Simulation summary

With AM05, we obtain for Heusler InNi2Mg (-0.75% biaxial strain in the (001) plane) a total DOS at the Fermi energy of 0.570 states/eV per atom, an average vF of 6.094 10⁵ m/s, an energy difference ΔE with respect to the unstrained lattice of 0.349 meV atom⁻¹ and a half-trace of the in-plane stress tensor (compression negative) of -0.533 GPa.